[r²SCAN+rVV10] free-standing (100) slab of cubic (Fm-3m) ZrO2 with 6 cation layers, 1 H2O adsorbed on each surface per 26 Å² cell (remark: not checked against measurements; the film left that phase as it relaxed, and what it became depends on the search): mean cation–anion bond length in cation layer 1 (numbered from the surface, average of the two faces) = 2.114 Å, mean cation–anion bond length in cation layer 2 (numbered from the surface, average of the two faces) = 2.140 Å, mean cation–anion bond length in cation layer 3 (numbered from the surface, average of the two faces) = 2.146 Å
[r²SCAN+rVV10] free-standing TiO2(001) thin film (rutile, P42/mnm, 10 cation layers), cell: 2×2, cell area: 84 Å², HF uptake: 4 per face per cell (remark: not checked against measurements): mean cation–anion bond length in cation layer 1 (numbered from the surface, average of the two faces) = 1.854 Å, mean cation–anion bond length in cation layer 2 (numbered from the surface, average of the two faces) = 1.932 Å, mean cation–anion bond length in cation layer 3 (numbered from the surface, average of the two faces) = 1.938 Å, mean cation–anion bond length in cation layer 4 (numbered from the surface, average of the two faces) = 1.946 Å, mean cation–anion bond length in cation layer 5 (numbered from the surface, average of the two faces) = 1.948 Å
[r²SCAN+rVV10] 6-cation-layer CeO2(100) slab (fluorite, Fm-3m) in vacuum, after replacement of 1 O with 1 NH per 29 Å² on each of the two surfaces (remark: not checked against measurements): mean cation–anion bond length in cation layer 1 (numbered from the surface, average of the two faces) = 2.278 Å, mean cation–anion bond length in cation layer 2 (numbered from the surface, average of the two faces) = 2.342 Å, mean cation–anion bond length in cation layer 3 (numbered from the surface, average of the two faces) = 2.347 Å
[r²SCAN+rVV10] freestanding Hf0.5Zr0.5O2 membrane with (100) faces and 8 cation layers, derived from the tetragonal P42/nmc polymorph, hkl referred to a 3.6×3.6×5.2 Å cell, Hf/Zr alternating planes, each face with 1 × (2 N for 3 O) per 37 Å² (remark: not checked against measurements; it may have no barrier to the lower form; only metastable): average bond length d_avg in cation layer 1 counted from the side where the vacuum level is higher = 2.057 Å, average bond length d_avg in cation layer 2 counted from the side where the vacuum level is higher = 2.127 Å, average bond length d_avg in cation layer 3 counted from the side where the vacuum level is higher = 2.183 Å, average bond length d_avg in cation layer 4 counted from the side where the vacuum level is higher = 2.136 Å, average bond length d_avg in cation layer 5 counted from the side where the vacuum level is higher = 2.143 Å, average bond length d_avg in cation layer 6 counted from the side where the vacuum level is higher = 2.167 Å
[r²SCAN+rVV10] free-standing α-PbO2-type (Pbcn) SnO2(001) slab with 3 cation layers, indexing cell: 4.7 × 5.7 × 5.2 Å, adsorbates: none (remark: not checked against measurements): mean cation–anion bond length in cation layer 1 (numbered from the surface, average of the two faces) = 2.045 Å, mean cation–anion bond length in cation layer 2 (numbered from the surface, average of the two faces) = 2.052 Å